We ran r2SCAN with semicore states on an O atom (bonded to 1 In, 1 Ga and 2 Zn at 1.88 to 2.24 Å) in amorphous In-Ga-Zn-O (In:Ga:Zn = 1:1:4) (sample 5, generated by quenching, no defect introduced) (remark: such values missed their lab check; a learned potential made the glass) and found that its ¹⁷O C_Q is 2.89 MHz. We ran LAK on r2SCAN geometries on an O atom (bonded to 2 In and 1 Zn; 3.35 Å from the defect) at interstitial H (charge +1; as a hydroxyl; nearest metals Zn at 2.4 Å, Zn at 2.5 Å, In at 2.6 Å, Zn at 2.6 Å and Zn at 3.0 Å) in amorphous InZnO_x (In/Zn = 2/1) (remark: such values missed their lab check; a learned potential made the glass) and found that its ¹⁷O C_Q is 4.29 MHz. When an O atom (bonded to 3 Ga at 1.86 to 1.88 Å) in amorphous In-Ga oxide (In:Ga = 1:5) (defect-free, quenched sample 8) is calculated with LAK on r2SCAN geometries (remark: such values missed their lab check; a learned potential made the glass), the ¹⁷O C_Q is 4.92 MHz. We ran r2SCAN on an O atom (bonded to 1 In and 3 Zn; 3.33 Å from the defect) at interstitial H (charge -1; as a hydroxyl; nearest metals Zn at 2.5 Å, Zn at 2.6 Å, Ga at 2.6 Å, Zn at 2.7 Å and Zn at 3.0 Å) in amorphous In-Ga-Zn-O (In:Ga:Zn = 5:1:6) (remark: such values missed their lab check; a learned potential made the glass; it may ionize in a larger cell; metals trap two of the electrons, and in HSE06 such forms are almost never as stable as charge +1; includes a lasting rearrangement of the glass) and found that its ¹⁷O C_Q is -1.58 MHz and its electric field gradient asymmetry parameter is 0.49. When an O atom (bonded to 2 In, 1 Ga and 1 Zn; 3.92 Å from the defect) at an O vacancy holding two H (charge +2; as one H on metal and a hydroxyl; the missing O was bonded to 2 Ga and 1 Zn; nearest metals Ga at 1.7 Å, Zn at 2.1 Å, Ga at 2.9 Å, Ga at 3.1 Å and Zn at 3.3 Å) in amorphous In-Ga-Zn-O (In:Ga:Zn = 1:2:1) is calculated with LAK on r2SCAN geometries (remark: such values missed their lab check; a learned potential made the glass; includes a lasting rearrangement of the glass), the ¹⁷O C_Q is -1.86 MHz. We ran HSE06 on r2SCAN geometries on an O atom (bonded to 3 In and 1 Zn; 3.51 Å from the defect) at interstitial H (charge -1; as H on metal; nearest metals In at 1.9 Å, In at 2.0 Å, Zn at 2.7 Å, In at 2.9 Å and In at 3.5 Å) in amorphous InZnO_x (In/Zn = 5/1) (remark: such values missed their lab check; a learned potential made the glass; usually not the lowest form at this charge; includes a lasting rearrangement of the glass) and found that its ¹⁷O C_Q is -2.74 MHz. We ran r2SCAN on an O atom (bonded to 3 Ga and 1 Zn; 3.06 Å from the defect) at an O vacancy with one H 3.9 Å away (charge -1; as H on metal; the missing O was bonded to 2 Ga and 2 Zn; the metals nearest to the vacant site are Ga at 1.4 Å, Ga at 1.7 Å, Ga at 2.1 Å, Ga at 3.0 Å and Ga at 3.6 Å) in amorphous GaZnO_x (Ga/Zn = 5/1) (remark: such values missed their lab check; a learned potential made the glass; metals trap two of the electrons) and found that its ¹⁷O C_Q is -1.94 MHz and its electric field gradient asymmetry parameter is 0.69. We ran LAK on r2SCAN geometries on an O atom (bonded to 1 In, 1 Ga and 1 Zn at 1.86 to 2.08 Å) in amorphous In-Ga-Zn-O (In:Ga:Zn = 2:1:2) (sample 5, generated by quenching, no defect introduced) (remark: such values missed their lab check; a learned potential made the glass) and found that its ¹⁷O C_Q is 5.48 MHz. We ran LAK on r2SCAN geometries on an O atom (bonded to 1 In and 3 Zn at 1.90 to 2.64 Å) in amorphous In-Ga-Zn oxide (In:Ga:Zn = 5:1:3) (defect-free, quenched sample 6) (remark: such values missed their lab check; a learned potential made the glass) and found that its ¹⁷O C_Q is 5.12 MHz. We ran r2SCAN on an O atom (bonded to 2 In and 2 Zn; 3.37 Å from the defect) at an O vacancy holding one H (charge -1; as H on metal; the missing O was bonded to 3 In; nearest metals In at 2.1 Å, In at 2.6 Å, In at 2.6 Å, Ga at 2.6 Å and Ga at 3.1 Å) in amorphous In-Ga-Zn-O (In:Ga:Zn = 2:1:3) (remark: such values missed their lab check; a learned potential made the glass; the structure isn't a minimum in HSE06; it may ionize in a larger cell; metals trap two of the electrons, and in HSE06 such forms are almost never as stable as charge +1) and found that its ¹⁷O C_Q is -1.90 MHz and its electric field gradient asymmetry parameter is 0.23. When an O atom (bonded to 3 In; 3.18 Å from the defect) at an O vacancy (charge +2; the missing O was bonded to 3 In and 1 Ga; nearest metals In at 2.3 Å, In at 2.4 Å, Ga at 2.4 Å, In at 2.5 Å and Ga at 3.7 Å) in amorphous In-Ga-Zn-O (In:Ga:Zn = 3:2:1) is calculated with r2SCAN (remark: such values missed their lab check; a learned potential made the glass), the ¹⁷O C_Q is 4.83 MHz and the electric field gradient asymmetry parameter is 0.54. When an O atom (bonded to 2 Ga and 2 Zn at 1.88 to 2.22 Å) in amorphous GaZnO_x (Ga/Zn = 1/1) (sample 4, generated by quenching, no defect introduced) is calculated with LAK on r2SCAN geometries (remark: such values missed their lab check; a learned potential made the glass), the ¹⁷O C_Q is -3.10 MHz. When an O atom (bonded to 2 In and 2 Zn at 1.98 to 2.36 Å) in amorphous InZnO_x (In/Zn = 1/2) (sample 7, generated by quenching, no defect introduced) is calculated with LAK on r2SCAN geometries (remark: such values missed their lab check; a learned potential made the glass), the ¹⁷O C_Q is 2.73 MHz. When an O atom (bonded to 2 Ga and 1 Zn; 2.64 Å from the defect) at an O vacancy holding one H (charge +1; as H on metal; the missing O was bonded to 3 Ga; nearest metals Ga at 1.6 Å, Ga at 2.7 Å, Ga at 3.2 Å, Ga at 3.4 Å and Zn at 3.4 Å) in amorphous GaZnO_x (Ga/Zn = 2/1) is calculated with r2SCAN (remark: such values missed their lab check; a learned potential made the glass), the ¹⁷O C_Q is 4.43 MHz and the electric field gradient asymmetry parameter is 0.79. We ran r2SCAN on an O atom (bonded to 1 In, 1 Ga and 2 Zn; to 2 In, 1 Ga and 1 Zn without the defect; 3.13 Å from the defect) at an O vacancy (charge +2; the missing O was bonded to 1 In, 1 Ga and 1 Zn; nearest metals Zn at 1.8 Å, In at 2.3 Å, Ga at 2.5 Å, Ga at 3.5 Å and In at 4.0 Å) in reduced-density amorphous InGaZnO4 (ρ = 5.24 g cm⁻³) (remark: such values missed their lab check; a learned potential made the glass; includes a lasting rearrangement of the glass) and found that its ¹⁷O C_Q is -2.67 MHz and its electric field gradient asymmetry parameter is 0.13. When an O atom (bonded to 1 Ga and 2 Zn; to 2 Ga and 2 Zn without the defect; 3.68 Å from the defect) at an O vacancy (charge +2; the missing O was bonded to 1 Ga and 2 Zn; nearest metals Zn at 1.8 Å, Ga at 1.9 Å, Zn at 2.2 Å, Ga at 3.1 Å and Zn at 3.4 Å) in amorphous GaZnO_x (Ga/Zn = 1/2) is calculated with HSE06 on r2SCAN geometries (remark: such values missed their lab check; a learned potential made the glass; includes a lasting rearrangement of the glass), the ¹⁷O C_Q is -5.02 MHz. When an O atom (bonded to 2 In and 2 Zn; to 2 In and 1 Zn without the defect; 2.55 Å from the defect) at an O vacancy with one H 3.9 Å away (charge +1; as H on metal; the missing O was bonded to 1 In and 3 Zn; the metals nearest to the vacant site are Zn at 2.0 Å, Zn at 2.1 Å, Zn at 2.4 Å, In at 2.5 Å and In at 3.0 Å) in amorphous In-Ga-Zn-O (In:Ga:Zn = 3:1:1) is calculated with HSE06 on r2SCAN geometries (remark: such values missed their lab check; a learned potential made the glass; the sign means little, as η is near 1), the ¹⁷O C_Q is 4.19 MHz. When an O atom (bonded to 4 Zn; 3.57 Å from the defect) at interstitial H (charge +1; as a hydroxyl; nearest metals Zn at 2.4 Å, Zn at 2.5 Å, Zn at 2.6 Å, Zn at 2.6 Å and Ga at 2.8 Å) in amorphous Ga-Zn oxide (Ga:Zn = 1:5) is calculated with HSE06 on r2SCAN geometries (remark: such values missed their lab check; a learned potential made the glass), the ¹⁷O C_Q is -2.44 MHz. We ran r2SCAN on an O atom (bonded to 2 In and 1 Ga; 3.98 Å from the defect) at an O vacancy holding one H (charge +1; as H on metal; the missing O was bonded to 2 In and 2 Ga; nearest metals Ga at 1.8 Å, Ga at 2.6 Å, In at 2.7 Å, Ga at 3.5 Å and Ga at 3.5 Å) in amorphous InGaO_x (In/Ga = 2/1) (remark: such values missed their lab check; a learned potential made the glass; includes a lasting rearrangement of the glass) and found that its ¹⁷O C_Q is 5.02 MHz and its electric field gradient asymmetry parameter is 0.16. When an O atom (bonded to 3 In and 1 Ga; 3.74 Å from the defect) at interstitial H (charge -1; as H on metal; nearest metals Ga at 1.6 Å, Ga at 2.9 Å, In at 2.9 Å, In at 3.0 Å and Ga at 3.2 Å) in amorphous In-Ga oxide (In:Ga = 3:1) is calculated with LAK on r2SCAN geometries (remark: such values missed their lab check; a learned potential made the glass; usually not the lowest form at this charge; the sign means little, as η is near 1), the ¹⁷O C_Q is 1.62 MHz. We ran r2SCAN on an O atom (bonded to 2 Ga and 1 Zn; 2.54 Å from the defect) at an O vacancy holding one H (charge -1; as H on metal; the missing O was bonded to 3 Ga and 1 Zn; nearest metals Ga at 1.5 Å, Ga at 1.8 Å, Zn at 2.2 Å, Ga at 2.4 Å and Zn at 3.4 Å) in amorphous In-Ga-Zn-O (In:Ga:Zn = 1:4:1) (remark: such values missed their lab check; a learned potential made the glass; it may ionize in a larger cell; metals trap two of the electrons, and in HSE06 such forms are almost never as stable as charge +1) and found that its ¹⁷O C_Q is 5.69 MHz and its electric field gradient asymmetry parameter is 0.65. When an O atom (bonded to 1 In, 1 Ga and 1 Zn; 2.39 Å from the defect) at interstitial H (charge +1; as a hydroxyl; nearest metals Zn at 2.2 Å, Zn at 2.4 Å, Ga at 2.4 Å, In at 2.7 Å and Zn at 2.8 Å) in amorphous In-Ga-Zn oxide (In:Ga:Zn = 1:3:6) is calculated with HSE06 on r2SCAN geometries (remark: such values missed their lab check; a learned potential made the glass), the ¹⁷O C_Q is 5.00 MHz. When an O atom (bonded to 1 In and 2 Ga; 2.65 Å from the defect) at interstitial H (charge -1; as a hydroxyl; nearest metals In at 2.6 Å, Ga at 2.6 Å, In at 2.7 Å, Ga at 2.8 Å and In at 2.8 Å) in amorphous In-Ga-Zn-O (In:Ga:Zn = 2:3:1) is calculated with LAK on r2SCAN geometries (remark: such values missed their lab check; a learned potential made the glass; metals trap two of the electrons, and in HSE06 such forms are almost never as stable as charge +1; includes a lasting rearrangement of the glass), the ¹⁷O C_Q is 5.14 MHz. We ran LAK on r2SCAN geometries on an O atom (bonded to 2 In and 3 Zn; 3.96 Å from the defect) at an O vacancy (charge +2; the missing O was bonded to 2 In and 2 Zn; nearest metals In at 2.4 Å, In at 2.5 Å, Zn at 2.6 Å, Zn at 2.6 Å and Zn at 3.4 Å) in amorphous InZnO_x (In/Zn = 1/5) (remark: such values missed their lab check; a learned potential made the glass) and found that its ¹⁷O C_Q is -1.00 MHz. We ran r2SCAN with semicore states on an O atom (bonded to 2 In and 1 Ga at 1.86 to 2.12 Å) in amorphous In-Ga oxide (In:Ga = 1:2) (defect-free, quenched sample 6) (remark: such values missed their lab check; a learned potential made the glass) and found that its ¹⁷O C_Q is 5.45 MHz. When an O atom (bonded to 3 In and 1 Zn; 2.59 Å from the defect) at an O vacancy holding two H (charge 0; as two H on metals; the missing O was bonded to 1 In and 2 Zn; nearest metals Zn at 2.0 Å, In at 2.0 Å, Zn at 2.3 Å, In at 3.2 Å and Ga at 3.5 Å) in amorphous In-Ga-Zn-O (In:Ga:Zn = 3:1:2) is calculated with HSE06 on r2SCAN geometries (remark: such values missed their lab check; a learned potential made the glass), the ¹⁷O C_Q is 2.22 MHz. We ran HSE06 on r2SCAN geometries on an O atom (bonded to 1 In and 2 Ga; 2.36 Å from the defect) at an O vacancy with one H 2.1 Å away (charge -1; as H on metal; the missing O was bonded to 1 In and 2 Ga; the metals nearest to the vacant site are Ga at 1.4 Å, In at 1.7 Å, Ga at 2.5 Å, Ga at 3.4 Å and Ga at 3.4 Å) in amorphous InGaO_x (In/Ga = 1/1) (remark: such values missed their lab check; a learned potential made the glass; the structure isn't a minimum in HSE06; metals trap two of the electrons, and in HSE06 such forms are almost never as stable as charge +1) and found that its ¹⁷O C_Q is 4.36 MHz. When an O atom (bonded to 1 In and 3 Zn; 3.20 Å from the defect) at an O vacancy (charge 0; the missing O was bonded to 1 In and 3 Zn; nearest metals Zn at 1.8 Å, Zn at 1.9 Å, In at 2.2 Å, Zn at 2.8 Å and Zn at 3.4 Å) in amorphous InZnO_x (In/Zn = 1/3) is calculated with r2SCAN (remark: such values missed their lab check; a learned potential made the glass), the ¹⁷O C_Q is 3.24 MHz and the electric field gradient asymmetry parameter is 0.39. When an O atom (bonded to 2 In, 1 Ga and 1 Zn; 3.87 Å from the defect) at an O vacancy with one H 2.1 Å away (charge -1; as H on metal; the missing O was bonded to 2 In and 1 Ga; the metals nearest to the vacant site are Ga at 1.5 Å, In at 1.7 Å, In at 2.3 Å, Ga at 3.8 Å and In at 3.9 Å) in amorphous In-Ga-Zn oxide (In:Ga:Zn = 2:1:1) is calculated with r2SCAN (remark: such values missed their lab check; a learned potential made the glass; metals trap two of the electrons, and in HSE06 such forms are almost never as stable as charge +1), the ¹⁷O C_Q is 2.19 MHz and the electric field gradient asymmetry parameter is 0.24. When an O atom (bonded to 4 In at 2.05 to 2.36 Å) in amorphous In2O3 (defect-free, quenched sample 5) is calculated with LAK on r2SCAN geometries (remark: such values missed their lab check; a learned potential made the glass), the ¹⁷O C_Q is 2.42 MHz. When an O atom (bonded to 3 Ga; to 4 Ga without the defect; 2.36 Å from the defect) at interstitial H (charge -1; as a hydroxyl; nearest metals Ga at 2.3 Å, Ga at 2.3 Å, Ga at 2.4 Å, Ga at 2.5 Å and Ga at 2.9 Å) in amorphous Ga2O3 is calculated with LAK on r2SCAN geometries (remark: such values missed their lab check; a learned potential made the glass; metals trap two of the electrons; includes a lasting rearrangement of the glass), the ¹⁷O C_Q is 4.08 MHz. When an O atom (bonded to 3 In and 1 Zn at 2.06 to 2.24 Å) in amorphous In-Ga-Zn-O (In:Ga:Zn = 4:1:1) (sample 7, generated by quenching, no defect introduced) is calculated with LAK on r2SCAN geometries (remark: such values missed their lab check; a learned potential made the glass), the ¹⁷O C_Q is -2.73 MHz.